Computed values

## Pt2Au intermetallic, (0001) surface slab, t_film ≈ 14 Å, surface ∥ parent {111}_cubic, outermost Pt → Pd
DFT-PBEsol results
calculated bandgap energy: 0.00 eV

## SrSO2 [Aea2]
hybrid DFT (HSE06) results
calculated bandgap energy: 3.56 eV

## monoclinic ordered PtS0.5Se1.5 [Pm]
rVV10 results
calculated bandgap energy: 0.00 eV

## triclinic Cs2CdGeSO3 [P1]
DFT (r2SCAN) results
calculated bandgap energy: 2.74 eV

## orthorhombic La2RhSn4 intermetallic [Amm2], (010) surface plane, 11.5 Å slab
HISS results
calculated bandgap energy: 0.00 eV

## Mg2Zn3Te5 [I-4m2]
hybrid DFT (HSE06) results
calculated bandgap energy: 2.41 eV

## tetragonal Zr2Si2TeSe [P4mm]
hybrid DFT (HSE06) results
calculated bandgap energy: 0.00 eV

## Li3Al2GaO6 [C2/m]
DD-RSH-CAM results
calculated bandgap energy: 9.07 eV

## rhombohedral titanium indium nitride (Ti2InN) [R3m], (11-20) surface plane, 6.1 Å slab
hybrid DFT (HSE06) results
calculated bandgap energy: 0.00 eV
lab value: bulk Ti2InN (Cr2AlC type, P63/mmc): band gap = 0 eV (a metal, no gap)

## trigonal CdZn5Se4S2 [P31m]
SOGGA11-X results
calculated bandgap energy: 4.14 eV

## Au5Cu2 [C2/c]
hybrid DFT (HSE06) results
calculated bandgap energy: 0.00 eV

## hexagonal TaCo3 intermetallic [P63/mmc], (0001) surface plane, 6.2 Å slab
DFT (r2SCAN) results
calculated bandgap energy: 0.00 eV

## rhombohedral sodium indium selenide (NaInSe2) [R-3m]
DFT-PBEsol results
calculated bandgap energy: 1.01 eV

## tetragonal titanium zinc antimonide (Ti5ZnSb2) [I4/mcm], (101) surface plane, 11.4 Å slab
DFT (r2SCAN) results
calculated bandgap energy: 0.00 eV

## monoclinic strontium tin telluride (SrSn5Te6) [C2/m]
r2SCAN+rVV10 results
calculated bandgap energy: 0.56 eV

## vanadium nickel phosphide (V4Ni2P3), (010) surface slab, approximately 10 Å in thickness, {10-10}-oriented in the parent hexagonal frame, niobium in place of the outermost vanadium
DFT (r2SCAN) results
calculated bandgap energy: 0.00 eV